First-principles data

Experiment gives CaO (Fm-3m) a Young's modulus of 200 GPa (ceramic). Experiment gives CaO (lime, Fm-3m) a shear modulus of 80.59 GPa (298 K). With DFT (r2SCAN), we obtain for calcium oxide (P4/mmm) a shear modulus of 66 GPa and a Young's modulus of 163 GPa.

With DFT (r2SCAN), we obtain for Ag$_{9}$Zr$_{3}$O$_{16}$ (P$\bar{4}$) a volume of 12 Å³ per atom.

As measured, Zr (α (hcp), P63/mmc) has a mean surface energy of 1.9 J/m². Calculations on the (0001) surface plane of alpha-zirconium with DFT (r2SCAN) yield a surface energy of 1.8 J/m².

With DFT (r2SCAN), we obtain for AgNb2Se4 (Cm) a density of 6.28 g/cm³, an energy above competing phases of 26 meV/atom, a cohesive energy of 4.53 eV/atom and a states at Fermi level of 0.25 per eV per atom.

With hybrid DFT (HSE06), we obtain for Ga2GeTe2 (P-3m1) a calculated least direct gap of 0.91 eV and a calculated band gap with spin-orbit coupling of 0.76 eV.

With DFT (r2SCAN), we obtain for BaCu$_{2}$O$_{2}$ (I4$_{1}$/amd) (face: (1 1 6)) a share of the equilibrium shape on {116} of 20 %.

Experimentally, Li2CdSiS4 (Pmn21) has a band gap of 3.76 eV (orthorhombic). With hybrid DFT (HSE06), we obtain for Li$_{2}$CdSiS$_{4}$ (Pmn2$_{1}$) a calculated least direct gap of 3.96 eV.

Calculations on TlCrGeSeS$_{3}$ (P2$_{1}$/m) with DFT (r2SCAN) (remark: the magnetic order is undecided) yield a net moment of 0.4 μB per atom.

Calculations on Cu16Cd8ThSi7Te32 (P-42m) with HSEsol yield a calculated band gap of 1.3 eV.

Calculations on ordered SrSe$_{0.5}$S$_{0.5}$ (R$\bar{3}$m) with DFT (r2SCAN) yield a net moment of 0.0 μB per atom.

With DFT (r2SCAN), we obtain for the (010) surface of BeSiAs2 (Pmc21) a surface energy of 0.5 J/m².

With DFT (r2SCAN), we obtain for CsAg$_{2}$Te$_{2}$ (P4/nmm) a volume of 30 Å³ per atom.

With DFT (r2SCAN), we obtain for W$_{7}$Fe$_{12}$Ga$_{6}$ (R$\bar{3}$m) an energy of formation of 0.1 eV per atom.

With r²SCAN+D4, we obtain for Sc$_{2}$TaS$_{6}$ (C2/m) a shear modulus of 35 GPa and a Young's modulus of 88 GPa.

Calculations on Ni$_{6}$IrSb (Fm$\bar{3}$m) with DFT (r2SCAN) yield a shear modulus of 90 GPa and a Young's modulus of 237 GPa.

Calculations on Sr3BeIn8I32 (P1) with optB86b-vdW yield a density of 4.49 g/cm³ and an energy above competing phases of 45 meV/atom.

Calculations on RbCuBeTe$_{2}$ (I$\bar{4}$m2) with r²SCAN+rVV10 yield a volume of 26 Å³ per atom.

Calculations on the (10$\bar{1}$0) surface plane of LaZn$_{3}$P$_{3}$ (P6$_{3}$/mmc) with r²SCAN+rVV10 yield an ionization potential of 4.5 eV.

With DFT (r2SCAN), we obtain for the (010) surface plane of LAMOX (P1) a surface energy of 0.5 J/m².

With hybrid DFT (HSE06), we obtain for KMgSb (P4/nmm) a calculated band gap of 1.9 eV.

With DFT (r2SCAN), we obtain for IrSiTe (Pbca) an energy of formation of -0.6 eV per atom.

With DFT (r2SCAN), we obtain for Ti$_{2}$ZnAl (P4/mmm) (slab: large) (remark: −1.78 eV on another face) an adsorption energy of OH by r2SCAN of -2.65 eV.

With DFT (r2SCAN), we obtain for Th$_{2}$PO$_{2}$ (P$\bar{3}$m1) a shear modulus of 75 GPa and a Young's modulus of 191 GPa.

Calculations on HfVGe (I4/mmm) with r²SCAN, with faces that a learned potential relaxed and DFT didn't yield a formation energy of a 5 nm particle, from slabs that a learned potential relaxed and DFT didn't of -0.375 eV per atom.